formula  case  method  ²⁵Mg nuclear quadrupole coupling constant [MHz]  asymmetry parameter η  spin density integrated over the atom's Voronoi cell [electrons]  PAW-sphere s spin population of the atom [electrons]  net p-electron spin within the atom's projector augmented-wave sphere [electrons]  d-orbital spin population in the atom's PAW sphere [electrons]
MgO  Ti_Mg–V_O center, charge 0, spin 1, about C4v symmetry, nucleus: Mg with 5 O at 2.09 to 2.12 Å, 2.9 Å from the atom with the most spin, mean of 4 alike  DFT-HSE06  -1.01  0.13  0.038  0.001  0.003  0.002